Simulation summary

According to PBEsol, Sn₂Zn₂S₃Se (P3m1) has a cell volume per atom of 25.9 Å³ per atom.